Computed values

Calculations on an antimony atom occupying a selenium lattice site in Gd₅Se₂O₁₀Br₃ in C2/m (sublattice concentration 1/4) with PET-OMat-S (machine-learned potential) yield an energy of substitution of -1.0 eV. Calculations on Rb₆TeSe₅ in P31m with SevenNet-0+D3(BJ) (machine-learned potential) (remark: doubtful: it relaxed to a cell whose proportions differ from the given one's by over 8%) yield a modulus of rigidity (Hill average) of 10.47 GPa, a VRH Young's modulus of 26.32 GPa, a highest zone-center phonon frequency of the computed cell of 125.4 1/cm, a mixing energy relative to RbSe and RbTe in the P6̄2m structure of -11.87 meV per atom, a Poisson's ratio (Voigt–Reuss–Hill average) of 0.257 and a longitudinal wave velocity of the polycrystalline aggregate of 2.931 km/s. Calculations on the (112̄0) surface of FrNbF₆ in R3̄ (12.2 Å thick) with HSE06 yield a CBM depth below vacuum of 3.6 eV. Calculations on La substituting for Y in YNi3Si2 in P63/mmc (16.7% La) with PBEsol (remark: doubtful: differences from other cells or methods may come from unequal k-meshes, smearings or other settings) yield a DOS near E_F (about ±0.4 eV) of 0.597 states/eV per atom.